crystal & space group & system & method & remark & result \\
\hline
α-cristobalite SiO$_{2}$(101) with a single-silanol density of 4.9 nm⁻² & - & band of the rock of CH3 bonded to Si (the highest in wavenumber of 3 such; 3 modes per cell) at the reacting site before the step O-SiMe3* + HfCl4 → O-HfCl3* + SiMe3Cl (earlier: SiMe3(NMe2) binds at O-H and loses NMe2 as HNMe2), 1.6 nm² per periodic cell & GGA-PBEsol & not checked against measurements; rough, from few k-points & infrared intensity (per cell, summed over both in-plane directions) 370 km/mol \\
GaAs & - & Ga-site Ag (AgGa), most stable geometry for each charge state & HSE06 & - & isotropic principal value of the elastic dipole (positive if it expands the crystal) (charge -2, Fermi level at the valence band top) 3.3 eV \\
gas-phase protolysis Pt(CH3)3Cp + HCOOH → Pt(HCOO)(CH3)3 + CpH & - & - & ωB97X-D3(BJ) & - & activation entropy at 298 K and 1 bar (from separated reactants, singlet path) -189.2 J/(mol K); zero-point contribution to the activation enthalpy (from separated reactants, singlet path) -8.7 kJ/mol \\
the reaction AlH(CH3)2* → AlH(CH3)* + CH3* on Al-terminated NiAl(100) & - & - & rev-vdW-DF2 & this method missed its lab check; the saddle has no imaginary mode on a rigid slab & activation barrier from the adsorbed reactant 0.00 eV; energy of the transition state relative to the gas-phase reactant -2.17 eV \\
NbN & P-6m2 & Mn diffusing by the vacancy mechanism, at a N lattice site with a paired N vacancy, rich limits bounded by the pure elements or by spontaneously forming vacancies, no competing compounds included & r²SCAN & this method missed its lab check; an upper bound; a lower path may be missing; diffusion in real samples may be far faster & activation energy of diffusion with equilibrium vacancies (Nb-rich) 4.87 eV; activation energy of diffusion with equilibrium vacancies (N-rich) 7.53 eV \\
As at the Σ11 (332) symmetric tilt grain boundary about [1-10] in bcc Mo & - & solute swapped for a Mo atom 2.5 Å from the plane of the boundary, one per 0.93 nm² of boundary area & r²SCAN & this method missed its lab check & segregation energy from a substitutional site in bulk Mo (negative if bound) -0.41 eV \\
amorphous Ga-Zn oxide (Ga:Zn = 1:2) & - & H atom (of a hydroxyl; nearest O at 0.976 and 1.87 Å; its O has Ga at 1.87 Å (which has 4 O), Zn at 2.03 Å (4 O)) at interstitial H (charge -1; as a hydroxyl; nearest metals Ga at 2.3 Å, Zn at 2.4 Å, Ga at 2.6 Å, Ga at 2.7 Å and Zn at 2.8 Å) & LAK on r²SCAN geometries & such values missed their lab check, which had only other elements; a learned potential made the glass; it may ionize in a larger cell; metals trap two of the electrons, and in HSE06 such forms are almost never as stable as charge +1 & quadrupole coupling C_Q of ²H 0.257 MHz; field-gradient asymmetry η 0.12 \\
N vacancy near the interface of SiO$_{2}$ on the polar faces of GaN & - & 0.7 Å into GaN from interface 2, N-face GaN (000-1) / SiO$_{2}$, mixed 3 Ga, 1 Si coordination & HSE06 & one site in one model & net spin moment (charge state -1) 0.00 μB; shortest distance across the vacancy, Si-Ga (charge state -1) 2.43 Å \\
a-InGaZnO (In:Ga:Zn = 1:1:4) & - & O atom (bonded to 1 In, 1 Ga and 2 Zn; 3.07 Å from the defect) at an O vacancy (charge +2; the missing O was bonded to 1 Ga and 2 Zn; nearest metals Zn at 2.1 Å, Zn at 2.3 Å, Ga at 2.9 Å, Zn at 3.1 Å and Zn at 3.2 Å) & r²SCAN & such values missed their lab check; a learned potential made the glass & quadrupole coupling C_Q of ¹⁷O 4.23 MHz; field-gradient asymmetry η 0.24 \\
non-passivated (11-20) surface of 4H-SiC & - & Cl atom (bonded to Hf; Cl-Hf 2.33 Å) of intact adsorbed HfCl4, coverage 0.93 × 10¹⁴ cm⁻² & r²SCAN ΔSCF on r²SCAN+rVV10 geometries & not checked against measurements & core-level Cl 2p3/2 binding-energy shift (relative to Cl bonded to Hf in gaseous HfCl4) -1.61 eV; initial-state part of the Cl 2p3/2 shift (relative to Cl bonded to Hf in gaseous HfCl4) -0.10 eV; final-state (screening) part of the Cl 2p3/2 shift (relative to Cl bonded to Hf in gaseous HfCl4) -1.51 eV \\
decomposition of adsorbed Si(CH$_{3}$)$_{3}$(OC(CH$_{3}$)(CHC(CH$_{3}$)(O))) to adsorbed acetylacetonate and adsorbed Si(CH$_{3}$)$_{3}$ on Ni(111) & - & acac: acetylacetonate & rev-vdW-DF2 & - & O-Si distance in the transition state (breaking bond) 2.04 Å; magnitude of the transition state's imaginary frequency (rigid slab) 158 cm-1; net Bader charge on the adsorbate in the transition state -0.67 e; zero-point correction to the forward barrier -0.04 eV \\
AlP (F-43m) with S on 6.25% of the P sites (1.5×10²¹ cm⁻³) & - & periodic array of neutral dopants, at the undoped r2SCAN lattice, no spin-orbit coupling & r²SCAN & not checked against measurements & Fermi level above the conduction band edge (undoped host with as many electrons in jellium) 0.521 eV \\
inward diffusion of N at the Si-terminated NbSi2(10-12) surface & - & the most weakly bound atom of an adsorbed layer of 9.8 N atoms/nm² (10 per cell), with the others left on the surface, from its most stable site up to 2.15 Å deep to that 2.15 to 4.3 Å deep & rev-vdW-DF2 & not checked against measurements; the layer reconstructs the surface, and other reconstructions may be lower & overall barrier (without zero-point energy) 1.93 eV; zero-point correction to the barrier -0.05 eV; rate prefactor (300 °C) 1e+13 s⁻¹ \\
amorphous In-Ga-Zn oxide (In:Ga:Zn = 4:1:1) & - & O atom (bonded to 3 In and 1 Zn; 3.64 Å from the defect) at an O vacancy (charge +2; the missing O was bonded to 2 In and 1 Ga; nearest metals Ga at 2.2 Å, In at 2.3 Å, In at 2.4 Å, Zn at 3.0 Å and In at 3.0 Å) & HSE06 on r²SCAN geometries & such values missed their lab check; a learned potential made the glass; includes a lasting rearrangement of the glass & quadrupole coupling C_Q of ¹⁷O 3.21 MHz \\
polar orthorhombic (Pca21) ZrO2 with Ba on 6.25% of the cation sites and compensating vacancies on 3.12% of the O sites & - & clamped to the polar phase's (111) plane at 0% biaxial strain, in its own lowest orientation, one quasi-random Zr30Ba2O62 cell & r²SCAN+rVV10 & - & volume per cation site 34.53 Å³; mean in-plane stress (positive if tensile) -0.2 GPa \\
a-InGaZnO (In:Ga:Zn = 2:1:2) & - & O atom (bonded to 2 In and 1 Ga; 3.50 Å from the defect) at an O vacancy (charge 0; the missing O was bonded to 1 In, 1 Ga and 1 Zn; nearest metals Ga at 1.6 Å, In at 1.6 Å, Zn at 2.0 Å, In at 3.3 Å and Zn at 3.4 Å) & LAK on r²SCAN geometries & such values missed their lab check; a learned potential made the glass & quadrupole coupling C_Q of ¹⁷O 4.31 MHz \\
a-InGaZnO (In:Ga:Zn = 2:3:1) & - & O atom (bonded to 2 In and 1 Ga; 2.52 Å from the defect) at an O vacancy (charge +2; the missing O was bonded to 2 In and 2 Ga; nearest metals Ga at 2.1 Å, In at 2.3 Å, Ga at 2.4 Å, In at 2.7 Å and Ga at 3.3 Å) & LAK on r²SCAN geometries & such values missed their lab check; a learned potential made the glass & quadrupole coupling C_Q of ¹⁷O 4.68 MHz \\
bare Pd(111) & - & C atom (bonded to H, 2 C and Ru; C-C 1.44 to 1.48 Å, C-Ru 2.14 Å; one of 2 alike) of intact adsorbed Ru(EtCp)2, coverage 0.95 per nm² & PBEsol ΔSCF on r²SCAN+rVV10 geometries & its lab check passed, but had no case like this; partly dissociated, with a bond stretched by over 18% & core-level C 1s binding energy (from the Fermi level, calibrated to one measured line) 284.03 eV \\
a single Cr adatom at an A step (with a square microfacet) of Ag(111) & - & - & GGA-PBEsol & - & energy at the step's foot relative to the terrace -0.645 eV \\
an O vacancy with added F near the interface of orthorhombic HfO2(100) on amorphous SiO2 & - & 0.3 Å into the orthorhombic HfO2 from interface 1 & HISS & one site in one model; shallow levels aren't counted & stable charge across the gap of orthorhombic HfO2 1 e \\
unsaturated bond on a Ge atom bonded to three other Ge atoms, close to the interface of HfO$_{2}$ on Ge(001) & - & 0.6 Å into the Ge from interface 1, the upper (001) face of Ge against HfO2, total charge 0, reaction: Ge• + H2O → Ge-OH + H & r²SCAN+rVV10 & one path at one site in one model; the released atom ends up bonded, not free; not checked against measurements & forward barrier 0.76 eV; reverse barrier 0.11 eV; reaction energy (final less initial state) 0.66 eV \\
breakdown of SiH(CH$_{3}$)$_{3}$* into SiH(CH$_{3}$)$_{2}$* and CH$_{3}$* on an Ru(0001) surface carrying a preadsorbed Cl layer of 5.9 atoms per nm² & - & slab cell with a surface area of 1.02 nm² & optB88-vdW//rev-vdW-DF2 & the same calculation in rev-vdW-DF2 missed its lab check on clean surfaces' barriers; the barrier may be too high, as the path starts above the reactants' lowest state; only an estimate, as no saddle converged & activation barrier from the adsorbed reactant 0.85 eV \\
wurtzite AlN & P63mc & Ge on Al's site next to Zr on Al's site, charge 0, atom: Ge with 3 N at 1.96 to 1.98 Å, part of the defect & r²SCAN ΔSCF & such values missed their lab check & core-level Ge 2p binding-energy shift (relative to Ge on Al's site at charge +1) -1.80 eV; initial-state part of the Ge 2p shift (relative to Ge on Al's site at charge +1) -1.52 eV; final-state (screening) part of the Ge 2p shift (relative to Ge on Al's site at charge +1) -0.28 eV \\
LiF (100) surface & - & ligand transfer F* + Al(NMe2)3 → NMe2* + AlF(NMe2)2, which hands NMe2 to a top Li atom (originally bonded to 5 F), 1.18 nm² slab cell & r²SCAN+rVV10 & - & zero-point correction to the adsorption energy before reaction 0 eV \\